First-principles data

* product complex of the gas-phase ligand exchange Mo((CH3)3CN)2(N(CH3)2)2 + BH3 → MoH((CH3)3CN)2(N(CH3)2) + BH2N(CH3)2, spin singlet: ωB97X-D3(BJ) Mo-N distance (bond that the reaction breaks) 2.22 Å, Mo-N Mayer bond order (bond that the reaction breaks) 0.52, B-H distance (bond that the reaction breaks) 3.75 Å, B-H Mayer bond order (bond that the reaction breaks) 0.00, Mo-H distance (bond that the reaction forms) 1.71 Å, Mo-H Mayer bond order (bond that the reaction forms) 0.84